Simulation summary

crystal  space group  system  functional  remark  result
δ′-dititanium nitride(101) surface  -  14.9 Å film  SG4  doubtful: it includes the strain energy of another functional's geometry  surface energy 2.69 J/m²
CrMo3C2N2  P3m1  N_C^0 (next to 6 Mo), 32-atom cell, from the pure elements  HSE06  doubtful: it includes the strain energy of another functional's geometry  formation energy -0.60 eV
scheelite-type barium tungsten oxide  -  Cu_W, 12.5% Cu  DD-RSH-CAM  -  calculated gap between filled and empty levels 5.345 eV; net spin moment of the cell 5 μB; largest spin moment on one atom 0.989 μB
Tl3OAt(11-20) surface  P63/mmc  10.8 Å film  EV93  -  electron affinity 2.56 eV
TiTaCN(11-20) surface  R3m  4.6 Å film  HSE06  doubtful: it includes the strain energy of another functional's geometry  surface energy 3.33 J/m²
Ru2CoNi2Al3(11-20) surface  R3m  6.1 Å film  r²SCAN  -  density of states within about 0.2 eV of the Fermi level 0.521 states/eV per atom; spin polarisation near the Fermi level -20.37 %; largest spin moment on one atom 2.234 μB
Ag2Zn2TeO6  C2/m  -  r²SCAN  -  electron effective mass 0.45 electron masses
Zr2AgS4  I41/amd  Ta_Zr, 1 in 8  r²SCAN  -  lattice constant a 7.549 Å; lattice constant c 10.65 Å; mean distance from the doped site to its 6 nearest neighbours 2.519 Å; change in volume per atom -1.593 %
CaCo4Cu3O12  Im-3  -  HSE06  -  largest spin moment on one atom 0.073 μB
CrRh5  P-62m  -  HSE06  doubtful: it includes the strain energy of another functional's geometry  formation energy 0.15 eV per atom
Y3CuAl3Si2  P-62m  -  HSE06  -  calculated band gap 0.00 eV
T′-phase lanthanum copper oxide  -  Na_La, 1 in 10  r2SCAN+SOC  -  density of states within about 0.4 eV of the Fermi level 0.628 states/eV per atom